With r2SCAN, we obtain for an O atom (bonded to 4 In; 3.74 Å from the defect) at interstitial H (charge +1; as a hydroxyl; nearest metals In at 2.6 Å, In at 2.6 Å, In at 2.8 Å, In at 2.8 Å and In at 3.5 Å) in In<sub>2</sub>O<sub>3</sub> in the amorphous phase (remark: such values missed their lab check; a learned potential made the glass) a quadrupole coupling C_Q of ¹⁷O of -3.00 MHz and a field-gradient asymmetry η of 0.52.